First-principles data

compound & system & functional & remark & Gibbs energy rise at 25 °C (between the two points that set ωB97M-V's barrier) [kJ/mol] \\
\hline
aqueous cleavage of the B-N bond of B(OH)2-NHBH2 (a cluster model of boron nitride) by H3PO4 & 3 additional explicit water molecules, 1 M etchant, associative mechanism & B3LYP-D4/C-PCM & this method missed its lab check & 82.1 \\
hydrolysis of the Si–N bond in the silicon nitride cluster model Si(NH2)2F-NH2 by water in aqueous solution & associative pathway in pure water, 3 extra explicit H2O & B3LYP-D4/C-PCM & this method missed its lab check; ωB97M-V's Si-N barriers are far below those from measured etch rates & 64.3 \\